Task: estimate the result of a mean-field microkinetic model on r2SCAN+rVV10//rev-vdW-DF2 (worse than guessing on published processes) for thermal ALD of Ru on Ru(0001) from Ru(hfac)2(CO)2, then O3, then H2 (doses: 10 Pa for 2 s then 100 Pa for 10 s then 100 Pa for 10 s, with 5 s purges, hfac: hexafluoroacetylacetonate) (remark: this model missed its lab check; the model has no sink for the precursor's carbon, so any that stays limits growth; no sign that the precursor is stable).
Answer: highest temperature of the ALD window, scanned from 50 to 400 °C 400 °C